According to EV93, the (010) facet of ScHf5C6 (C2/m) (film thickness 4.9 Å) has a WF of 3.28 eV. According to HISS, the Sn(Ga) defect (site 2 of 3) in La2CuGa4Al3 (C222) (1 out of 12) has a density of electronic states g(E) within roughly 0.4 eV on either side of the Fermi level of 0.243 states/eV per atom. At the SevenNet-0 (machine-learned potential) level, the Vac(O) (q = 0) defect (site 4 of 4) in ordered Sn0.75Ge0.25O2 (Pmmm) (24-atom supercell, referenced to the pure elements) shows an E_form of 4.42 eV. According to r2SCAN, SrYZn2Ga2 (P-3m1) has a density of electronic states g(E) within roughly 0.2 eV on either side of the Fermi level of 0.356 states/eV per atom. At the MACE-MPA-0 (machine-learned potential) level, LaNi2PN (Cmcm) shows a ΔH_f of -0.89 eV per atom. According to MACE-MPA-0 (machine-learned potential), IrRh3Co4Al8 (P4/mmm) has an elastic stiffness coefficient c44 of 127.0 GPa, a highest Γ-point phonon frequency of the simulation cell of 407.6 1/cm, a ΔH_mix relative to RhCoAl2 (P4/mmm) and IrCoAl2 (P4/mmm) of 2.219 meV/atom, a Voigt-Reuss-Hill Poisson ratio ν_VRH of 0.272, an aggregate compressional wave velocity V_P of 6.670 km/s and a polycrystalline shear wave velocity of 3.731 km/s. At the r2SCAN+D3(BJ)-ATM level, the (001) facet of RhPt8Pd2 (C2/m) (film thickness 5.9 Å) shows a surface energy σ of 2.21 J m-2. According to HSE06, Y4SnSiS2 (I-4m2) has a cell volume per atom of 24.5 Å³/atom.